B3LYP-D4/C-PCM gives TS1 for hydrolysis of the Si-N bond by water in the silicon nitride cluster Si(NH2)2(OH)-NHSiH3, aqueous (2 further explicit waters, in pure water, associative path; at this point: Si-O forms and 2 H transfers) an internuclear distance of the scissile Si–N bond to the leaving group of 1.739 Å, an imaginary frequency magnitude of 951 cm^-1, a r(Si–O, forming) of 1.998 Å and a bond angle between the attacking and departing groups of 87 degrees. B3LYP-D4/C-PCM gives the first intermediate for cleavage by aqueous F⁻ of the Si–N bond joining Si(NH2)3 to NH2 in a silicon nitride cluster model (6 further explicit waters, etchant at 1 mol/L, associative path; at this point: adduct) an internuclear distance of the scissile Si–N bond to the leaving group of 1.829 Å, a Si–F bond distance (new bond) of 1.885 Å and an angle of the new bond relative to the bond to the leaving group of 176 degrees.